DFT results

Task: estimate the r2SCAN+U result for BaMn2(PO4)2 (R-3).
Answer: barium electric field gradient (Vzz) 7.88 ×10²¹ V/m², Ba quadrupolar asymmetry parameter ηQ 0.00, Ba NQCC (absolute value) 45.0 MHz, highest ν_NQR(Ba) 22.5 MHz, manganese electric field gradient (Vzz) -0.94 ×10²¹ V/m² and Mn quadrupolar asymmetry parameter ηQ 0.00

Task: estimate the r2SCAN+U shifted to the HSE06 gap result for Br6MgRbU (P-31c, #163).
Answer: zero-frequency electronic refractive index 1.74, high-frequency dielectric constant 3.02, index of refraction at 589 nm 1.79, birefringence Δn at long wavelengths 0.031, optical anisotropy Δn (589 nm) 0.040 and Abbe number (νd) 17

Q: What does r2SCAN+rVV10 give for Ca2ScSe4Sr (P2/m, #10)?
A: The D(EF) is 0.34 per eV per atom.

Task: estimate the r2SCAN result for CuRu5Y6 (Immm, #71).
Answer: reflectance at 450 nm 39 %, reflectance at 550 nm 46 %, reflectance at 633 nm 54 % and reflectance at 650 nm 56 %

Task: estimate the r2SCAN result for AgCl8Cu2Ir (P-1, #2).
Answer: Cu-projected spin moment magnitude from a calculation with spin-orbit coupling 0.34 Bohr magnetons and Ir-projected spin moment magnitude from a calculation with spin-orbit coupling 0.15 Bohr magnetons

Task: estimate the r2SCAN result for Au2CaIn2Mg2 (R-3m, #166).
Answer: position of the reflectivity dip 540 nm and reflectance at the dip 44 %

Q: What does r2SCAN give for PdSbU (P63/mmc, #194)?
A: The distance between the nearest palladium and antimony atoms is 2.67 angstrom and the distance between the nearest uranium and palladium atoms is 3.29 angstrom.

Q: What does r2SCAN+rVV10 give for CuPO3F·2H2O (P21/c, #14)?
A: The in-plane electron effective mass is 18 m_0, the density of states effective mass for electrons is 21 m_0, the effective conduction band density of states (300 K) is 2.4e+21 cm^-3, the energy separation to the next conduction band of the same spin is 0.00 eV, the effective mass of a hole (m*h) is 8.1 m_0 and the effective hole mass in the layer plane is 5.4 m_0.

Task: estimate the r2SCAN result for AuPt2 (P-3m1, #164).
Answer: D(EF) 1.17 per eV per atom

Task: estimate the r2SCAN result for Nb6Cr5Mn (Immm).
Answer: n(Nb 4d) per atom summed over filled states 4.2, occupied Nb 4d band centre relative to EF -2.22 eV, n(Cr 3d) per atom summed over filled states 5.1, occupied Cr 3d band centre relative to EF -1.58 eV, n(Mn 3d) per atom summed over filled states 5.9 and occupied Mn 3d band centre relative to EF -1.69 eV

Task: estimate the r2SCAN result for La4CoGe2 (P21/m).
Answer: n(La 5d) per atom summed over filled states 2.2, occupied La 5d band centre relative to EF -1.70 eV, n(La 4f) per atom summed over filled states 0.2, occupied La 4f band centre relative to EF -1.39 eV, n(Co 3d) per atom summed over filled states 7.9 and occupied Co 3d band centre relative to EF -1.97 eV

Task: estimate the r2SCAN result for Pd4Sc3Sn (P4/mmm, #123).
Answer: D(EF) 0.56 per eV per atom

Q: What does r2SCAN give for LaRu2P2 (I4/mmm)?
A: The La 5d partial density of states at the Fermi level per eV per La atom is 0.82, the La 4f partial density of states at the Fermi level per eV per La atom is 0.13, the Ru 4d partial density of states at the Fermi level per eV per Ru atom is 0.48 and the P 3p partial density of states at the Fermi level per eV per P atom is 0.23.

Task: estimate the r2SCAN+rVV10 result for BiIn2SnTe4 (P2/m, #10).
Answer: free-carrier plasma energy without interband screening 3.83 eV, lowest plasmon energy 14.16 eV, quasi-static Q_LSPR (−ε1/ε2) at 633 nm 0.29, opaque-surface solar absorptance α_sol 36 %, visible light transmittance of a 10 nm film 15 % and spectral width of the hyperbolic regime 0.00 eV

Task: estimate the r2SCAN result for Ce2HoN4Y (P2/m, #10) (remark: 4f levels left out).
Answer: calculated band gap Eg 0.00 eV

Q: What does r2SCAN give for CaCo4Sn4Ge2 (I-42m)?
A: The n(Co 3d) per atom summed over filled states is 8.1, the occupied Co 3d band centre relative to EF is -1.89 eV, the n(Sn 5s) per atom summed over filled states is 1.5, the occupied Sn 5s band centre relative to EF is -7.82 eV, the n(Sn 5p) per atom summed over filled states is 2.7 and the occupied Sn 5p band centre relative to EF is -3.80 eV.

Task: estimate the r2SCAN result for BaPdCuSi (R3m).
Answer: ε″ (interband, 3 eV) 4.3 and ε″ (interband, 5 eV) 5.0

Q: What does r2SCAN give for AsIn3Na4S8 (R-3m, #166)?
A: The Eg (r2SCAN, no SOC) is 1.75 eV.

Task: estimate the r2SCAN result for Ga2Mg2Pd (C2/m, #12).
Answer: shear modulus μ 21.9 GPa, Young's modulus E 59.7 GPa, transverse contraction ratio 0.36, mass density 5.36 g/cm^3, inverse volume compressibility 71.7 GPa and AU 1.1

Q: What does r2SCAN give for PtCu4Au2 (I4/mmm)?
A: The ρλ along the worst axis is 13.0 ×10⁻¹⁶ Ω m².

Q: What does HSE06 give for Rb3Cd2SnF9 (P-3m1)?
A: The calculated minimum direct band gap is 4.26 eV, the bandgap calculated with spin–orbit coupling (SOC) is 3.33 eV and the calculated spin-orbit-corrected direct band-gap energy is 4.25 eV.

Q: What does r2SCAN+rVV10 give for C12H20Si2 (C2221, #20)?
A: The n(Si 3p) per atom summed over filled states is 2.1, the centroid of the occupied Si 3p PDOS (E_VBM = 0) is -3.10 eV, the n(C 2p) per atom summed over filled states is 3.4, the centroid of the occupied C 2p PDOS (E_VBM = 0) is -4.08 eV, the n(H 1s) per atom summed over filled states is 0.7 and the centroid of the occupied H 1s PDOS (E_VBM = 0) is -5.12 eV.

Task: estimate the r2SCAN result for Cs4GeO4 (P-1).
Answer: energy above the hull (EAH) 0.0 meV atom⁻¹, E_coh 3.75 eV atom⁻¹ and mass density 4.97 g/cm^3

Task: estimate the r2SCAN result for Fe4ZnZr (F-43m, #216).
Answer: calculated band gap Eg 0.00 eV